Calculated properties

## Fr2AgInF6 (space group Fm-3m)
r²SCAN results
average QTAIM charge of Fr: 0.94 e
average QTAIM charge of Ag: 0.81 e
average QTAIM charge of In: 2.16 e
average QTAIM charge of F: -0.81 e

## Br3RbV (space group P-3c1)
r²SCAN+U+rVV10 results
density of states effective mass for electrons: 16 mₑ
CB effective density of states at 300 K: 1.6e+21 cm⁻³
energy offset of the next same-spin conduction band: 0.00 eV
valence-band hole effective mass: 8.2 mₑ
density of states effective mass of holes: 8.2 mₑ
effective density of states in the valence band at 300 K: 5.9e+20 cm⁻³

## P4Rb2Zn5 (space group Cmcm)
r²SCAN shifted to the HSE06 gap results
zero-frequency electronic refractive index: 3.06
high-frequency relative permittivity: 9.34
optical constant n at 589 nm: 3.55
Δn (long-wavelength limit): 0.105
optical anisotropy Δn (589 nm): 0.156
energy at which direct absorption first reaches 1 per micrometre: 2.31 eV

## Ag3Ca3In (space group C2/m)
r²SCAN results
number of 4d electrons per silver atom in filled states: 9.9
mean energy of the filled silver 4d states measured from the Fermi level: -5.08 eV
number of 5s electrons per indium atom in filled states: 1.6
mean energy of the filled indium 5s states measured from the Fermi level: -5.41 eV
number of 5p electrons per indium atom in filled states: 2.9
mean energy of the filled indium 5p states measured from the Fermi level: -2.09 eV